Calculated properties

| Formula | Symmetry | Case | Theory | Remark | Result |
|---|---|---|---|---|---|
| BaSb2O4 | C2/m | - | rev-vdW-DF2 | - | hole eff. mass (directional harmonic avg.) 2.152 m_0 |
| HfTiS4 | C2/m | - | r2SCAN+rVV10 | - | hole eff. mass (directional harmonic avg.) 0.647 m_0 |
| Sn3O4 | P2_1/c | - | rev-vdW-DF2 | - | hole eff. mass (directional harmonic avg.) 2.755 m_0 |
| GaNbO4 | P2/c | - | DFT (PBEsol) | doubtful | hole eff. mass (directional harmonic avg.) 2.082 m_0 |
| K3Na2I5 | Immm | - | DFT (r2SCAN) | - | hole eff. mass (directional harmonic avg.) 1.303 m_0 |
| Ag4Ga4Se3S5 | P1 | - | DFT (PBEsol) | - | hole eff. mass (directional harmonic avg.) 0.308 m_0; G_H 20.67 GPa; polycrystalline Young's modulus (Hill) 56.14 GPa; highest Γ-point phonon frequency of the simulation cell 351.2 cm⁻¹; mixing energy relative to AgGaS2 and AgGaSe2 in the Pna21 structure 4.808 meV per atom; ν_VRH 0.358 |
| MgSn3O4 | I4mm | - | DFT (r2SCAN) | doubtful: differences from other cells or methods may come from unequal k-meshes, smearings or other settings | hole eff. mass (directional harmonic avg.) 0.950 m_0 |
| LaScO3 | P-6m2 | - | TPSS | - | hole eff. mass (directional harmonic avg.) 1.507 m_0 |
| BaHfAsPO8 | Cm | - | LAK | doubtful | hole eff. mass (directional harmonic avg.) 3.969 m_0 |
| Sn3Se2S4 | P-1 | 2D form, thickness of 2 layers | r2SCAN+D3(BJ) | doubtful | hole eff. mass (directional harmonic avg.) 0.481 m_0 |
| Ca3Y3P3Te2S | Cm | - | DFT (PBEsol) | - | hole eff. mass (directional harmonic avg.) 0.354 m_0; G_H 41.22 GPa; polycrystalline Young's modulus (Hill) 101.1 GPa; highest Γ-point phonon frequency of the simulation cell 289.0 cm⁻¹; mixing energy relative to CaYPTe and CaYPS in the R3m structure 23.43 meV per atom; ν_VRH 0.227 |
| Li4Ba2SrCaBi4 | C2/m | - | r2SCAN+D3(BJ) | - | hole eff. mass (directional harmonic avg.) 0.148 m_0 |
| AlAsO4 | P2_1 | - | r2SCAN+D4 | doubtful | hole eff. mass (directional harmonic avg.) 3.653 m_0 |
| Y2ScAg3S6 | P31m | - | DFT (r2SCAN) | - | hole eff. mass (directional harmonic avg.) 0.873 m_0; G_H 17.97 GPa; polycrystalline Young's modulus (Hill) 49.54 GPa; mixing energy relative to YAgS2 and ScAgS2 in the P3m1 structure 7.112 meV per atom; ν_VRH 0.378; polycrystalline longitudinal elastic wave velocity v_l 4.493 km s⁻¹ |
| BaPb3SeS3 | I4/mmm | - | DFT (r2SCAN) | - | hole eff. mass (directional harmonic avg.) 0.176 m_0 |
| Li2SnPb3Cl10 | P1 | - | DFT (PBEsol) | doubtful | hole eff. mass (directional harmonic avg.) 1.522 m_0 |
| S | C2/c | - | HSE06+D3(BJ) | - | hole eff. mass (directional harmonic avg.) 0.445 m_0 |
| Sr2SiGeF2 | Cm | - | DFT (r2SCAN) | - | hole eff. mass (directional harmonic avg.) 1.021 m_0; mixing energy relative to SrGeF and SrSiF in the R-3m structure 4.537 meV per atom |
| Pt3Sn2SeS9 | Cm | - | optB88-vdW | doubtful | hole eff. mass (directional harmonic avg.) 1.133 m_0 |
| Mg5ZnGe3O12 | P1 | - | PBEsol+D3(BJ) | doubtful | hole eff. mass (directional harmonic avg.) 6.914 m_0 |
| Sc2S2BrI | Pmm2 | - | DFT (LDA) | - | hole eff. mass (directional harmonic avg.) 0.447 m_0 |
| Cs2ThI2Br4 | I4/mmm | - | hybrid DFT (HSE06) | doubtful | hole eff. mass (directional harmonic avg.) 1.401 m_0 |
| Sn3Ge3Cl16 | P1 | - | r2SCAN+rVV10 | - | hole eff. mass (directional harmonic avg.) 1.311 m_0; mixing energy relative to Sn3Cl8 and Ge3Cl8 in the P21/c structure 13.76 meV per atom |
| CsPbI2Cl | Pmn2_1 | - | DFT (PBEsol) | doubtful | hole eff. mass (directional harmonic avg.) 1.150 m_0 |
| In5P3S3 | Pmm2 | - | DFT (PBEsol) | - | hole eff. mass (directional harmonic avg.) 1.068 m_0; median energy of optical excitations 4.344 eV |
| LaBiO3 | P2_1/c | - | TASK | doubtful | hole eff. mass (directional harmonic avg.) 2.572 m_0 |
| As2OS2 | P1 | - | r2SCAN-L | - | hole eff. mass (directional harmonic avg.) 0.757 m_0 |
| Al6AsN5 | P31m | - | SG4 | doubtful | hole eff. mass (directional harmonic avg.) 1.565 m_0 |
| LaPbSbO6 | P312 | - | DFT (r2SCAN) | doubtful | hole eff. mass (directional harmonic avg.) 3.445 m_0 |
| Ba4Se3Te | Pmmm | - | v2-sregTM | - | hole eff. mass (directional harmonic avg.) 0.522 m_0 |
| Pb5S2Se3 | Immm | - | OFR2 | doubtful | hole eff. mass (directional harmonic avg.) 0.141 m_0 |
| RbNa2H3 | Immm | - | DFT (PBEsol) | doubtful | hole eff. mass (directional harmonic avg.) 1.656 m_0 |